First-principles data

* Mg4B6O12Te in I-43m: PBEsol direction-averaged CLTE (PBEsol, full QHA, T = 300 K) 2.7 ppm/K, fraction of the positive contribution to thermal expansion canceled by modes with negative Grüneisen parameters at 300 K (PBEsol) 27 %
* Tb4PtGa12 in Im-3m, no. 229: PBEsol direction-averaged CLTE (PBEsol, full QHA, T = 300 K) 16.0 ppm/K, fraction of the positive contribution to thermal expansion canceled by modes with negative Grüneisen parameters at 300 K (PBEsol) 0.00 %
* DyYbMg4Cd2 in P-4m2, no. 115: PBEsol direction-averaged CLTE (PBEsol, full QHA, T = 300 K) 22.4 ppm/K, fraction of the positive contribution to thermal expansion canceled by modes with negative Grüneisen parameters at 300 K (PBEsol) 0.00 %